Calculated properties

Within rev-vdW-DF2, outward hopping of atomic O at the Rh(110) facet (1.6 O atoms/nm², from its most stable site up to 2.15 Å deep to that on the surface) is found to have a ZPE-uncorrected overall barrier of 0.59 eV, a ZPE correction to Ea of -0.04 eV and a ν0(300 °C) of 9.9e+12 s⁻¹.
Within r2SCAN molecular dynamics, one impact of a neutral 25 eV He atom on bare W(100) (incident along the normal, on a line that passes 1.19 Å from W at the top and 1.11 Å from W 1.5 Å below the top, slab at 0 K, depths below the host's highest atom, negative above it) (remark: one trajectory, not a mean) is found to have a projectile's kinetic energy 12.4 fs into the simulation of 13.28 eV, a projectile's kinetic energy 13.8 fs into the simulation of 4.50 eV, a projectile's kinetic energy 20.1 fs into the simulation of 16.90 eV, a projectile's kinetic energy 26.4 fs into the simulation of 21.80 eV, a projectile's kinetic energy 30.4 fs into the simulation of 22.78 eV and a projectile's kinetic energy 36.2 fs into the simulation of 23.18 eV.
Rh on Zr's site in monoclinic ZrO2 in P21/c (net spin 1 μB at charge -4 and 0 μB at charge -5, in a metastable form at charge -5) was studied in DD-r2SCAN (remark: one charge is never the lowest (negative U); it has rearranged away from the named sites), where its ΔQ (-4/-5) equals 8.50 amu^½ Å and its largest single-atom relaxation between charge states -4 and -5 equals 0.74 Å.
Within r2SCAN+rVV10, a t-HfO₂ (110) slab in vacuum (P42/nmc, 6 cation layers) (indexed on a 3.6 × 3.6 × 5.2 Å cell, with 1 × (3 O replaced by 2 N) on each face per 26 Å² cell) (remark: not checked against measurements; it may have no barrier to the lower form; only metastable; the k-mesh can miss a band edge) is found to have an E_vac − E_VBM averaged over both surfaces of 6.95 eV, an electron affinity referenced to the mean vacuum level of the two surfaces of 3.62 eV and a calculated electronic band gap (counting any surface states) of 3.33 eV.
An O atom (bonded to 1 In, 1 Ga and 2 Zn; 3.37 Å from the defect) at interstitial H (charge -1; as a hydroxyl; nearest metals Zn at 2.6 Å, Zn at 2.6 Å, Ga at 2.6 Å, Ga at 2.6 Å and In at 2.9 Å) in amorphous oxide with a metal composition of In:Ga:Zn = 1:1:2 was studied in r2SCAN meta-GGA (remark: not checked against measurements; a learned potential made the glass; metals trap two of the electrons, and in HSE06 such forms are almost never as stable as charge +1; includes a lasting rearrangement of the glass; without the cell's charged background, about 0.2 eV higher per unit of positive charge; with the core hole its sign may differ), where its O 1s binding energy shift without final-state effects, relative to the O average in the defect-free film equals 0.08 eV and its ΔEB(O 1s, initial state) with respect to the same site in the defect-free cell equals 0.02 eV.
The Mnᵢ defect in diamond cubic Si (charge +2, spin 5/2, about Td symmetry, nucleus: Si with 4 Si at 2.35 to 2.43 Å and 1 Mn at 2.48 Å, 2.48 Å from the atom with the most spin, mean of 4 alike) was studied in DD-PBE0 on HSE06 geometries, where its atomic spin population (Voronoi partitioning) equals 0.077 electrons.
crystalline silicon (Fd-3m) doped to 1.5×10²¹ cm⁻³ with substitutional tellurium (3.12 atomic percent) (periodic array of neutral dopants, at the undoped r2SCAN lattice, no spin-orbit coupling) was studied in LAK on r2SCAN geometries (remark: the same calculation in HSE06 missed its lab check), where its electron effective mass from the plasma frequency (undoped host, rigid bands, same n) equals 0.391 m0 and its unscreened intraband plasma energy ħω_p of the dopant-free host with the Fermi level rigidly shifted to the same electron density equals 3.31 eV.
Within r2SCAN meta-GGA, an In atom (bonded to 5 O; 3.51 Å from the defect) at an O vacancy holding one H (charge +1; as H on metal; the missing O was bonded to 3 In and 1 Zn; nearest metals In at 1.9 Å, In at 2.5 Å, In at 2.5 Å, Zn at 2.6 Å and In at 3.3 Å) in amorphous In-Ga-Zn oxide (In:Ga:Zn = 5:1:3) (remark: such values missed their lab check, which had only other elements; a learned potential made the glass; includes a lasting rearrangement of the glass) is found to have a QCC C_Q for In-115 of -193 MHz and an electric field gradient asymmetry parameter of 0.17.
the splitting of adsorbed MoO₂Cl₂ into adsorbed MoOCl₂ and one O adatom on the Si-terminated (112) face of tetragonal MoSi₂ precovered with oxygen at an areal density of 7.3 atoms/nm² (1.24 nm² cell) was studied in rev-vdW-DF2 (remark: this method missed its lab check on clean surfaces' barriers; the surface itself rearranges; an adsorbed state may be short-lived; it may split as it lands; the layer has a lower arrangement that the search missed; may include a further rebuilding of the surface; only an estimate, as no saddle converged), where its reaction barrier measured from the adsorbed reactant equals 0.23 eV.
the gas-phase dissociation GeI3⁺ → GeI2 + I⁺ was studied in ωB97M-V//ωB97X-D3(BJ) (remark: not checked against measurements), where its 0 K dissociation energy equals 3.63 eV.
Within RPBE//rev-vdW-DF2, the reaction 1/2 [CoCl2]2(g) + HCHO(g) → Co(s) + CO(g) + 2 HCl(g) (remark: this method missed its lab check, putting depositions too far uphill) is found to have an E_elec(products) − E_elec(reactants) of -0.05 eV, a Gibbs free energy of reaction at 200 °C and 1 bar partial pressure of each gas of -1.01 eV, a Gibbs free energy of reaction at 300 °C and 1 bar partial pressure of each gas of -1.17 eV and a Gibbs free energy of reaction at 400 °C and 1 bar partial pressure of each gas of -1.34 eV.
Within PBEsol ΔSCF on r2SCAN+rVV10 geometries, a surface Ni atom (bonded to 6 Al and 4 Ni, and to C of the adsorbate; 0.1 Å below the adsorbate-free surface's top heavy atom) beside intact adsorbed CF3COOH on bare NiAl(110) (coverage 1.08 per nm²) (remark: its lab check passed, but had no case like this) is found to have an EB(Ni 2p3/2) (EF = 0, calibrated to one experimental line) of 853.04 eV and a ΔBE(Ni 2p3/2) vs. the substrate peak of 0.17 eV.
Within RPBE//r2SCAN+rVV10, the etch step *NbO + *F → NbOF(g) (the Nb is an adatom, and takes F from the terrace) on Nb(110) with a terrace F density of 3.3 per nm² (1.23 nm² cell) (remark: not checked against measurements; its electronic state is in doubt; the open-shell product is less sure) is found to have a ΔE_rxn including desorption of the products of 3.55 eV.
the reaction Mo(N(CH3)2)4(NH2)* → Mo(HN(CH3)2)(N(CH3)2)3(NH)* on Mo/N-terminated β-Mo2N(001) was studied in harmonic transition-state theory on r2SCAN+rVV10//rev-vdW-DF2 (remark: the same calculation in rev-vdW-DF2 missed its lab check on barriers; may include the slab's own magnetism), where its log10 k_fwd (s⁻¹) at 200 °C equals 0.8, its log10 k_fwd (s⁻¹) at 300 °C equals 2.8, its log10 k_fwd (s⁻¹) at 400 °C equals 4.2 and its log₁₀ of the backward rate constant kb (s⁻¹) at 300 °C equals 3.4.
Within ωB97M-V/SMD//B3LYP-D4, the aqueous cleavage of the Ge-Ge bond of Ge(GeH3)2F-GeH3 (a cluster model of germanium) by water (3 further explicit waters, in pure water, direct path with no adduct) (remark: this method missed its lab check) is found to have an electronic energy of the entrance-channel complex relative to the separated-reactant asymptote of -31.4 kJ mol⁻¹, an electronic energy of the transition state relative to the separated reactants (Ge-O forms, Ge-Ge breaks and H transfer) of 112.9 kJ/mol and a ΔE_elec of the product complex vs. separated reactants of -27.9 kJ mol⁻¹.
Within transition-state theory on HSE06//r2SCAN+rVV10, an isolated Au adatom on single-layer WSe₂ (remark: the same calculation in r2SCAN+rVV10 missed its lab check on barriers; the prefactor is assumed, and may be tenfold off; only a scale, as the barrier is under 3 kT) is found to have a hopping rate per path in the easiest direction at 25 °C of 4.7e+12 s⁻¹, a hopping rate per path in the easiest direction at 100 °C of 6.3e+12 s⁻¹, a hopping rate per path in the easiest direction at 250 °C of 9.3e+12 s⁻¹ and a hopping rate per path in the easiest direction at 400 °C of 1.2e+13 s⁻¹.
Cl substituting for Si at the Σ11 (113)[1-10] symmetric tilt grain boundary in fluorite NiSi2 (one solute atom per 0.72 nm²) was studied in RPBE (remark: not checked against measurements), where its solute-induced change in the work of separation per solute atom in the Rice-Wang model, lowest-energy site on either fracture surface (negative = embrittling) equals -2.04 eV.
Within r2SCAN+rVV10//rev-vdW-DF2, the dissociation of adsorbed CH₂NH₂ into adsorbed CH₂NH and H on Si/Ti-terminated C54 TiSi₂(131) (a < b < c setting) (remark: not checked against measurements) is found to have a reaction energy relative to isolated adsorbed species, without coadsorbate interactions of -0.08 eV.
Within optB88-vdW//r2SCAN+rVV10, the reaction HfCl4 → HfCl4* (between the inhibitors) at a full inhibitor layer of trimethoxy(propyl)silane (bound by Si(nPr)(OMe)3 + H* → SiC5H13O2* + CH4O; 2.0 per nm²) on OH-terminated amorphous TiO₂ (4.1 OH nm⁻²) (1.46 nm² cell) (remark: not checked against measurements; one patch of a glass that a learned potential made) is found to have an E(adsorbed products) − E(separated reactants) of -1.87 eV.
A C atom (in C4H11OSi; bonded to 3 H and Si) of reacted SiMe3(OEt) (split into C4H11OSi (on Ru) and CH3 (on Ru)) on clean Ru(0001) (coverage 0.99 per nm²) was studied in RPBE ΔSCF on r2SCAN+rVV10 geometries (remark: its lab check passed, but had no case like this; other products may be lower), where its EB(C 1s) (EF = 0, calibrated to one experimental line) equals 283.44 eV.
A surface N atom (bonded to H and 2 Si; 0.2 Å below the surface's top heavy atom; one of 9 alike) of β-Si3N4(0001) with 6.0 Si-H and 6.0 NH per nm² was studied in HSE06 ΔSCF on r2SCAN+rVV10 geometries (remark: its lab check passed, but had no case like this), where its N 1s XPS binding energy on the vacuum scale with single-line experimental calibration equals 402.16 eV and its ΔBE(N 1s) vs. the substrate peak equals 0.67 eV.
the (305)[010] symmetric tilt grain boundary in WSi₂ with the C11b structure was studied in RPBE (remark: not checked against measurements; a lower structure may exist), where its interfacial energy of the grain boundary equals 1.864 J m⁻².
One NO molecule in compacted amorphous SiO₂ (at one cell's lowest site, centred 2.82 Å from the nearest atom of the undisturbed glass, closest contact N to O 2.65 Å) was studied in r2SCAN on r2SCAN+rVV10 geometries (remark: not checked against measurements; the glass is a bond-switching model; the search can miss sites where the gas takes an electron or reacts), where its energy of solution from the gas phase (negative if energetically favourable) equals 0.10 eV.
In the lab, NiSi (Pnma) shows a work function of 4.84 eV (approximate value). The (110) face of NiSi in Pnma (outer planes as cut: Si/Ni2/Si/Si at depths of 0.0/0.5/1.0/1.4 Å, axes: 5.2 × 3.4 × 5.6 Å) was studied in optB88-vdW//rev-vdW-DF2 (remark: not checked against measurements), where its work function φ equals 4.90 eV.